Sr2MnSi2O7 [P-421m] | PBE+U | formation energy from the elements: -3.2 eV/atom
WTaS4, freestanding sheet, +1.2% biaxial strain in its plane | GGA-PBE | lowest zone-center optical phonon frequency (negative if imaginary): 111.4 cm-1
Al2In5PAs6 [Imm2], -0.5% biaxial strain in the (001) plane | GGA-PBE | conduction-band effective mass: 0.03 m₀
TiPt6Si2 [P-6], -2% biaxial strain in the (0001) plane | rSCAN | calculated band gap E_g: 0.0 eV
Bi4Ti3O12 [C2/m], at 12 GPa | optB88-vdW | conduction-band effective mass: 0.59 m₀
V2HoK3Se8 [P21] | GGA-PBE | cell volume per atom: 30 Å³ per atom
In4GaPSb4 [Cm] | MACE-MPA-0 (machine-learned potential) | cell volume per atom: 33 Å³ per atom
antifluorite Be2C | GW (G0W0 from PBE) | calculated lowest direct band-gap energy E_dir: 5.268 eV
ScLaMgO4 [I4mm], at 2 GPa | GGA-PBE | cell volume per atom: 13 Å³ per atom
TaNbC2 [R-3m], at 3 GPa | AM05 | cell volume per atom: 11 Å³ per atom
Ti3HfSi3Ge [Pm], -1% uniaxial strain along [001] | GGA-PBE | a-axis lattice constant: 5.114 Å | cell parameter along the b axis: 3.724 Å | c-axis length: 6.625 Å | density: 6.304 g/cm3 | average nearest-neighbor distance: 2.540 Å | shortest Si–neighbor distance in the first coordination shell: 2.422 Å
Ga3InO6 [Cm] | GLLB-SC (remark: doubtful) | hole conductivity effective mass (directional harmonic mean): 4.138 m₀
PdCo [C2/m], -1% biaxial strain in the (100) plane | GGA-PBE | net magnetic moment μ: 1.1 μB/atom [observed: unstrained PdCo (Fm-3m): saturation moment per atom 1.16 μB (extrapolated to 0 K and infinite field, magnetic induction)]
NbTa2P3 [P-62m] | GGA-PBEsol | cell volume per atom: 16 Å³ per atom
MoWS4 [P-6m2] | optB88-vdW | conduction-band effective mass: 0.57 m₀
CdZnO2 [P3m1], +4.5% biaxial strain in the (0001) plane | GGA-PBEsol | cell volume per atom: 14 Å³ per atom